PdFe (R-3m, No. 166); MACE-MPA-0 (machine-learned potential); compression modulus: 164 GPa
TiBiFe2O6 (R3, No. 146), -1.5% strain applied along the [11-20] axis; PET-OMat-S (machine-learned potential); volume per atom: 12.1 Å³/atom
zinc-blende SiGe (F-43m), -1.6% biaxial strain in the (001) plane; GW (G0W0@PBE); computed direct band gap: 2.727 eV
chalcopyrite copper gallium telluride (I-42d, No. 122), +1.6% (001) biaxial strain, out-of-plane dimension fixed; PBE0; computed direct band gap: 1.579 eV [experimental value: unstrained CuGaTe2 (chalcopyrite, I-42d): band gap 1.23 eV]
Pd2Ni6GeSi7 (Pm, No. 6); LDA; electronic density of states near the Fermi level (within about 0.4 eV): 0.288 states/eV per atom
Cr3SnAs7 (P-1, No. 2); PBE; heat of formation: 0.18 eV/atom
C40 vanadium disilicide (P6422, No. 181), -4.5% (10-10) biaxial strain, out-of-plane dimension fixed; r²SCAN; electronic density of states near the Fermi level (within about 0.2 eV): 0.480 states/eV per atom; strain-induced change in total energy: 93.01 meV atom⁻¹; average in-plane stress (tensile positive): -29.59 GPa
ordered CdSe0.5Te0.5 (P4/nmm, No. 129), initial symmetry P4/nmm; MACE-MPA-0 (machine-learned potential) (remark: doubtful: it includes the strain energy of another functional's geometry); heat of formation: -0.38 eV/atom
WMoN2 (P-6m2); LAK; computed E_g: 0.00 eV
Sr2HfZrO6 (Fm-3m, No. 225); PBE; volume per atom: 14.4 Å³/atom
Zr3Al (Pm-3n, No. 223); r²SCAN; VRH Poisson's ratio: 0.284; polycrystalline P-wave velocity: 5.364 km s⁻¹; polycrystalline shear wave velocity: 2.946 km s⁻¹; Debye characteristic temperature from elastic data: 352.8 K
LiGdOS (P4/nmm, No. 129); PBE; total magnetic moment per atom: 1.75 μ_B/atom
Mg3S2Se (P31m, No. 157); PBEsol; volume per atom: 23.7 Å³/atom
NbZrSi2O8 (I-4m2), +2.4% uniaxial strain along [001]; PET-OMat-S (machine-learned potential); strain-induced change in total energy: 6.781 meV atom⁻¹; longitudinal stress in uniaxial tension (+) or compression (−): 7.887 GPa
Li5TaO5 (C2/m), -1.6% uniaxial strain along [100]; optB88-vdW; strain-induced change in total energy: 1.183 meV atom⁻¹; longitudinal stress in uniaxial tension (+) or compression (−): -2.394 GPa
TiTa2NbC4 (Cmmm, No. 65), +1.6% (001) biaxial strain, out-of-plane dimension fixed; r²SCAN; electronic density of states near the Fermi level (within about 0.2 eV): 0.311 states/eV per atom
InGa2AlSe6 (R3, No. 146), (0001) biaxial strain, ε = -0.8%; PBE (remark: doubtful); electronic density of states near the Fermi level (within about 0.2 eV): 0.011 states/eV per atom
Al4AsPSb2 (Pm); r²SCAN (remark: doubtful: it includes the strain energy of another functional's geometry); heat of formation: -0.44 eV/atom
β-quartz germanium dioxide (P6222, No. 180); PBEsol; energy difference ΔE with respect to the Fd-3m phase: -65.20 meV atom⁻¹
K2LiScCl6 (Fm-3m, No. 225); LDA; heat of formation: -2.22 eV/atom
TaMoC2 (R-3m, No. 166); PBEsol; N(E_F): 0.432 states/eV per atom; mean Fermi velocity ⟨v_F⟩: 6.197 10⁵ m/s
Ga2PAs (Pmn21), +2% biaxial strain in the (001) plane; PBEsol; minimum optical phonon frequency ω_min at the Γ point (imaginary modes negative): 74.69 cm^-1
ordered Ga0.2Al0.8As (Cm, No. 8), ε = -3% along [001], all other strain components zero; r²SCAN; average nearest-neighbor distance: 2.415 Å; minimum distance from As to its nearest neighbors: 2.413 Å; largest As–ligand distance in the first coordination shell: 2.443 Å
Cd2Zn2S3Se (P3m1, No. 156), +3.6% strain applied along the [1-100] axis; PET-OMat-S (machine-learned potential); volume per atom: 24.3 Å³/atom